Simulation summary

Calculations on LiTcO4 [P2/c] with r2SCAN yield a magnetic moment per atom of 0.00 μB per atom. With r2SCAN, we obtain for tetragonal Ca(N3)2 [I422] a magnetic moment per atom of 0.00 μB per atom.